Computed values

solid Zr(C5Me5)(iPr-famd)Cl2, molecular crystal, space group P212121, 4 formula units per primitive cell, an ordered model of a disordered crystal by rev-vdW-DF2 -> average Zr-Cl bond distance 2.451 Å, average Zr-N bond distance 2.230 Å, average Zr-C bond distance 2.511 Å, shortest intermolecular d(C···H) 2.66 Å, shortest intermolecular d(Cl···H) 2.72 Å, shortest intermolecular hydrogen–hydrogen contact distance 2.15 Å
solid Zr(C5H4tBu)2Cl2, molecular crystal, space group P21, 2 formula units per primitive cell, hypothetical packing copied from the Ti analogue by rev-vdW-DF2 -> average Zr-Cl bond distance 2.462 Å, average Zr-C bond distance 2.533 Å, shortest intermolecular d(Cl···H) 2.56 Å, shortest intermolecular d(C···H) 2.65 Å, shortest intermolecular hydrogen–hydrogen contact distance 2.16 Å